compound, case, functional, remark, "ideal coercive field from the steepest point of the switching energy profile, forward [MV/cm]", "homogeneous-switching coercive field from the path's steepest slope, backward [MV/cm]"
polar Pca2₁ phase of Hf₀.₅Zr₀.₅O₂ with 12.5 cat.% Ta and N on 6.25% of anion sites, "fully relaxed, one Hf₁₄Zr₁₄Ta₄O₆₀N₄ SQS, uniform shift-across (SA) switching path through Pbcm, O passing through the cation planes", r²SCAN+rVV10, this method missed its lab check; real films switch at far lower fields, 15.3, 15.5
polar orthorhombic (Pca21) Hf0.5Zr0.5O2 with Sn on 6.25% of the cation sites, "(111) film at -2% biaxial strain, one quasi-random Hf15Zr15Sn2O64 cell, uniform polarization reversal with the polar and spacer layers swapping roles", DFT (LDA), the same calculation in r2SCAN+rVV10 missed its lab check; real films switch at far lower fields, 11.7, 11.4
wurtzite ZnO with titanium substituted on 4.17% of cation sites and a compensating cation-vacancy concentration of 4.17% of cation sites, "zero stress, one Zn₄₄Ti₂O₄₈ SQS supercell, coherent switching path through the planar layered-hexagonal structure", r²SCAN+rVV10, this method missed its lab check; real films switch at far lower fields, 10.4, 10.4
Pca2₁ ZrO₂ with Sc on 9.38% and V on 9.38% of the cation sites, "0 GPa, one Zr₂₆Sc₃V₃O₆₄ quasirandom supercell, spatially uniform +P to −P switching, tetragonal pathway", DFT (LDA), the same calculation in r2SCAN+rVV10 missed its lab check; real films switch at far lower fields, 7.4, 10.8
wurtzite-structure GaN with 25% of its cation sites occupied by Nd, "zero stress, one Ga₃₆Nd₁₂N₄₈ SQS supercell, coherent switching path through the planar layered-hexagonal structure", r²SCAN+rVV10, this method missed its lab check; real films switch at far lower fields, 30.7, 29.1
wurtzite AlN co-doped with Zn (12.5% of cation sites) and Ge (12.5% of cation sites), "zero stress, one Al₃₆Zn₆Ge₆N₄₈ SQS supercell, coherent switching path through the planar layered-hexagonal structure", DFT-PBEsol, the same calculation in r2SCAN+rVV10 missed its lab check; real films switch at far lower fields, 32.2, 31.6
wurtzite GaN co-doped with Mg (8.33% of cation sites) and Ti (8.33% of cation sites), "(0001) film with ε_xx = ε_yy = -2% in the film plane, one Ga₄₀Mg₄Ti₄N₄₈ SQS supercell, all dipoles reversed together via the layered hexagonal structure", r²SCAN+rVV10, this method missed its lab check; real films switch at far lower fields, 44.5, 42.5
wurtzite AlN co-doped with Zn (8.33% of cation sites) and Zr (8.33% of cation sites), "(0001) film with ε_xx = ε_yy = +2% in the film plane, one Al₄₀Zn₄Zr₄N₄₈ SQS supercell, all dipoles reversed together via the layered hexagonal structure", r²SCAN+rVV10, this method missed its lab check; real films switch at far lower fields, 22.9, 23.2
polar orthorhombic (Pca21) Hf0.5Zr0.5O2 with Ti on 12.5% of the cation sites, "(111) film at 0% biaxial strain, one quasi-random Hf14Zr14Ti4O64 cell, uniform polarization reversal with the polar and spacer layers swapping roles", DFT (LDA), the same calculation in r2SCAN+rVV10 missed its lab check; another path to the same state is lower; real films switch at far lower fields, 13.4, 12.9
wurtzite AlN with Ca on 4.17% of the cation sites and Sn on 4.17% of the cation sites, "stress-free, one quasi-random Al44Ca2Sn2N48 cell, uniform polarization reversal through the layered hexagonal structure", DFT (r2SCAN), the same calculation in r2SCAN+rVV10 missed its lab check; real films switch at far lower fields, 30.9, 31.2
polar Pca2₁ ZrO₂ containing Zn on 3.12% of cation sites together with compensating O-site vacancies on 1.56% of O sites, "film orientation (001), biaxial strain -2%, one Zr₃₁ZnO₆₃ SQS, switching path: uniform, polar ↔ spacer layer swap", DFT (LDA), the same calculation in r2SCAN+rVV10 missed its lab check; real films switch at far lower fields, 10.9, 8.6
wurtzite Al₀.₇₅Sc₀.₂₅N with Ca on 2.08% of the cation sites and O on 2.08% of the anion sites, "zero stress, one Al₃₅Sc₁₂CaN₄₇O SQS supercell, coherent switching path through the planar layered-hexagonal structure", DFT (r2SCAN), the same calculation in r2SCAN+rVV10 missed its lab check; real films switch at far lower fields, 18.7, 18.3
Pca2₁ HfO₂ with Sr on 6.25% and Ta on 12.5% of the cation sites, "stress-free boundary conditions, one quasirandom Hf₂₆Ta₄Sr₂O₆₄ simulation cell, whole-cell polarization switching that swaps polar and spacer layers", r²SCAN+rVV10, this method missed its lab check; real films switch at far lower fields, 9.6, 9.0
polar Pca2₁ Hf₀.₂₅Zr₀.₇₅O₂ containing La on 6.25% of cation sites together with compensating O-site vacancies on 1.56% of O sites, "0 GPa, one Zr₂₃Hf₇La₂O₆₃ quasirandom supercell, spatially uniform +P to −P switching, tetragonal pathway", DFT (LDA), the same calculation in r2SCAN+rVV10 missed its lab check; real films switch at far lower fields, 10.0, 5.7
polar Pca2₁ HfO₂ containing Tm on 12.5% of cation sites together with compensating O-site vacancies on 3.12% of O sites, "0 GPa, one Hf₂₈Tm₄O₆₂ quasirandom supercell, spatially uniform +P to −P switching, tetragonal pathway", DFT-PBEsol, the same calculation in r2SCAN+rVV10 missed its lab check; real films switch at far lower fields, 9.1, 3.3
Pca2₁ HfO₂ with Al on 6.25% and W on 3.12% of the cation sites, "fully relaxed, one Hf₂₉Al₂WO₆₄ SQS, uniform shift-across (SA) switching path through Pbcm, O passing through the cation planes", DFT-PBEsol, the same calculation in r2SCAN+rVV10 missed its lab check; real films switch at far lower fields, 17.0, 15.5
Pca2₁ Hf₀.₅Zr₀.₅O₂ with Sc on 3.12% and P on 3.12% of the cation sites, "stress-free boundary conditions, one quasirandom Hf₁₅Zr₁₅ScPO₆₄ simulation cell, whole-cell polarization switching that swaps polar and spacer layers", r²SCAN+rVV10, this method missed its lab check; real films switch at far lower fields, 24.4, 19.5
"Hf₀.₅Zr₀.₅O₂, polar orthorhombic phase (Pca21)", "(101) film with ε_xx = ε_yy = -3% in the film plane, one Hf₁₆Zr₁₆O₆₄ SQS supercell, homogeneous reversal via space group Pbcm, O atoms traversing the cation planes", r²SCAN+rVV10, this method missed its lab check; real films switch at far lower fields, 12.6, 12.7
Pca2₁ HfO₂ with Ca on 6.25% and Ta on 12.5% of the cation sites, "0 GPa, one Hf₂₆Ta₄Ca₂O₆₄ quasirandom supercell, spatially uniform +P to −P switching, tetragonal pathway", DFT (r2SCAN), the same calculation in r2SCAN+rVV10 missed its lab check; real films switch at far lower fields, 13.4, 15.8
polar orthorhombic (Pca21) Hf0.75Zr0.25O2 with La on 6.25% of the cation sites and compensating vacancies on 1.56% of the O sites, "stress-free, one quasi-random Hf23Zr7La2O63 cell, uniform polarization reversal with the polar and spacer layers swapping roles", DFT (r2SCAN), the same calculation in r2SCAN+rVV10 missed its lab check; real films switch at far lower fields, 11.8, 6.1
wurtzite AlN with Mg on 16.7% of the cation sites and Hf on 16.7% of the cation sites, "(0001) film at +3% biaxial strain, one quasi-random Al32Mg8Hf8N48 cell, uniform polarization reversal through the layered hexagonal structure", DFT-PBEsol, the same calculation in r2SCAN+rVV10 missed its lab check; real films switch at far lower fields, 8.5, 7.9
"wurtzite AlN alloyed with Y at 16.7% of cation sites, where Y-containing and Y-free basal cation planes alternate", "stress-free conditions, Al₄₀Y₈N₄₈ computational cell, concerted polarization reversal of the whole cell via the layered hexagonal geometry", DFT (LDA), the same calculation in r2SCAN+rVV10 missed its lab check; real films switch at far lower fields, 26.1, 26.1
Pca2₁ HfO₂ with Ca on 6.25% and W on 6.25% of the cation sites, "stress-free boundary conditions, one quasirandom Hf₂₈Ca₂W₂O₆₄ simulation cell, whole-cell polarization switching that swaps polar and spacer layers", DFT (LDA), the same calculation in r2SCAN+rVV10 missed its lab check; another path to the same state is lower; real films switch at far lower fields, 15.6, 14.2
polar Pca2₁ ZrO₂ containing Ba on 6.25% of cation sites together with compensating O-site vacancies on 3.12% of O sites, "(001) film with ε_xx = ε_yy = -2% in the film plane, one Zr₃₀Ba₂O₆₂ SQS supercell, homogeneous reversal via space group Pbcm, O atoms traversing the cation planes", DFT-PBEsol, the same calculation in r2SCAN+rVV10 missed its lab check; real films switch at far lower fields, 16.7, 14.3
wurtzite Zn0.67Mg0.33O with Ce on 4.17% of the cation sites and compensating vacancies on 4.17% of the cation sites, "stress-free, one quasi-random Zn28Mg16Ce2O48 cell, uniform polarization reversal through the layered hexagonal structure", DFT (r2SCAN), the same calculation in r2SCAN+rVV10 missed its lab check; real films switch at far lower fields, 8.2, 10.7